Calculated properties

## Ca15Ti15Tc2O48 in No. 1
r²SCAN results
magnetisation: 0.08 T

## Fe4B3 in No. 71
r²SCAN results
density: 6.90 g/cm³
energy above competing phases: 322 meV/atom
cohesive energy: 5.25 eV/atom
states at Fermi level: 0.31 per eV per atom